Calculated properties

HSE06+D3(BJ) gives C8H9NOSe (space group P-1, triclinic) (at p = 1.5 GPa) a calculated E_g of 4.08 eV.
hybrid DFT (HSE06) gives LaLi3Al2 (space group P6/mmm) (remark: without LO-TO splitting) a highest Γ-point phonon frequency of 451 1/cm.
DFT (r2SCAN) gives CdLa2MnO6 (space group R-3, rhombohedral) a net spin moment of 0.30 μB/atom.
DFT-PBEsol predicts that InB3PBi3 (space group Pmm2, orthorhombic) has a calculated E_g of 0.00 eV.
HSE06+D3(BJ) gives C2H6Zn (space group P21/c, monoclinic) (at p = 2 GPa) a calculated E_g of 5.37 eV.
DFT (LDA) predicts that SnSe2 (tin diselenide) (space group I4/mcm, tetragonal) has a ΔE_f of -0.24 eV/atom. Experimentally, SnSe2 (P-3m1) has a formation enthalpy of -124.7 kJ/mol, or -0.4308 eV/atom (298 K).
MS2 gives MnAu2Sn (space group Fm-3m, cubic) (uniaxial [111] strain of +0.75%) a net spin moment of 1.07 μB/atom.
DFT-PBEsol gives LaNi (space group Cmcm, orthorhombic) ((001)-plane biaxial strain: -1%) a volume of 21.5 Å³/atom.